Simulation summary

crystal & symmetry & method & volume per atom [Å³/atom] \\
\hline
GaZnPdRu & F$\bar{4}$3m, cubic & PET-MAD-S 1.6 (machine-learned potential) & 13.6 \\
MoW3Rh8 & Cm & DFT (PBEsol) & 14.0 \\
Pd$_5$Ir & Amm2, orthorhombic & PET-OMat-S (machine-learned potential) & 15.2 \\
In$_2$AlSc$_2$Y$_3$N$_8$ & P2/m, monoclinic & mBEEF & 12.6 \\